| Formula | Symmetry | System | Theory | Remark | Result |
|---|---|---|---|---|---|
| Co₂AgCu | Cm, No. 8 | - | EAM (force field) | - | cell volume per atom 13.1 Å^3/atom |
| KBa2BiO5 | Immm | -1.5% biaxial strain in the (010) plane, other dimensions held | PBEsol | - | CBM effective mass 0.75 m0 |
| TaNb₂Si₃Ge₃ | C2, No. 5 | - | rev-vdW-DF2 | - | density of states within about 0.2 eV of the Fermi energy 0.394 states/eV per atom |
| XeCl₂ | I4/mmm, No. 139 | - | r²SCAN+D4 | - | cell volume per atom 44.0 Å^3/atom |
| TiTaCo | Fmmm, No. 69 | (010) biaxial strain, ε = +1.5% | r2SCAN | - | a-axis length 5.114 angstrom; b-axis length 8.255 angstrom; unit-cell edge length c 8.599 angstrom; D_calc 10.53 g/cm³; mean NN distance 2.556 angstrom; minimum first-shell distance around Co 2.535 angstrom |
| Mg₃Y₂LuN₃O₃ | C2/m, No. 12 | - | r²SCAN+D3(BJ) | - | cell volume per atom 12.3 Å^3/atom |
| PbCd3Se2S2 | P1 | P1 order with 68% unlike pairs | rev-vdW-DF2 | - | CBM effective mass 0.44 m0 |
| Ta₃Mo₅ | Imm2, No. 44 | under 8 GPa | r2SCAN | - | cell volume per atom 15.9 Å^3/atom |
| TiMnFePt | F-43m | - | MACE-MPA-0 (machine-learned potential) | - | cell volume per atom 14.2 Å^3/atom |
| MgPd₂Ag | F4̄3m, No. 216 | - | HSE06 | - | density of states within about 0.2 eV of the Fermi energy 0.289 states/eV per atom; mean carrier speed at the Fermi energy 9.383 10⁵ m/s; energy relative to the P4/mmm phase 95.90 meV atom⁻¹ |
| In₃AlAs₄ | P2/m, No. 10 | in the In₃AlSb₄ lattice | PBEsol | doubtful: a control may not isolate what it is meant to, or may not be quite as described | mean NN distance 2.767 angstrom |
| MgV5O12 | C2 | -2% uniaxial strain along [100] | HSE06 | - | maximum local spin moment 2.149 Bohr magnetons; strain energy 1.560 meV atom⁻¹; σ_uniaxial (tensile > 0) -1.867 GPa |
| CaPb₃Ge₂O₈ | C2, No. 5 | uniaxial strain ε = -0.5% along [010] | LDA | - | theoretical lowest direct band-gap energy E_dir 2.957 eV |
| FeCo4Mn | P6/mmm | - | PET-OMat-S (machine-learned potential) | - | cell volume per atom 11.2 Å^3/atom |
| In2Ga2Sb3As | Pm | - | PET-MAD-S 1.6 (machine-learned potential) | - | G_VRH 25.15 GPa; aggregate Young's modulus Y (VRH) 64.16 GPa; ν (Hill average) 0.275; empirical-model Hv 3.798 GPa; longitudinal sound velocity vl (polycrystalline) 3.825 km s⁻¹; transverse acoustic velocity vT in polycrystalline form 2.130 km s⁻¹ |
| MgPb₃S₃Se | R3m, No. 160 | biaxially strained by +4.5% in the (0001) plane, cell otherwise fixed | PET-MAD-S 1.6 (machine-learned potential) | - | strain energy 36.53 meV atom⁻¹; mean in-plane stress (negative in compression) 4.753 GPa |
| Rb2TlPO4 | Imm2 | - | SCAN | - | formation energy -2.18 eV atom⁻¹ |
| Ca₂ZnSn | Fm3̄m, No. 225 | - | AM05 | - | formation energy -0.49 eV atom⁻¹ |
| La3Si2C2 | I4/mmm | - | SevenNet-l3i5 (machine-learned potential) | - | lowest q = 0 optical phonon frequency ν_opt (minus sign if imaginary) 56.39 cm⁻¹ |
| Sc₂AlGaN₄ | Pm, No. 6 | under 10 GPa | PBEsol | - | a-axis length 6.111 angstrom; b-axis length 3.380 angstrom; unit-cell edge length c 8.703 angstrom; D_calc 4.482 g/cm³; mean NN distance 1.934 angstrom; minimum first-shell distance around N 1.874 angstrom |
| Ru₃Rh₃Al₂ | Pmmm, No. 47 | - | HSE06 | - | theoretical energy gap 0.00 eV |
| Y₄HfTi₃O₁₄ | R3̄m, No. 166 | - | SevenNet-0+D3(BJ) (machine-learned potential) | - | cell volume per atom 12.1 Å^3/atom |
| Pb3CdSe2Te2 | R-3m | - | rSCAN | - | theoretical lowest direct band-gap energy E_dir 1.047 eV |
| SrHfO₃ | Cmcm, No. 63 | +2% uniaxial deformation along [100], cell otherwise fixed | r2SCAN | - | hole eff. mass (directional harmonic avg.) 2.422 m0; strain energy 2.529 meV atom⁻¹; σ_uniaxial (tensile > 0) 2.134 GPa |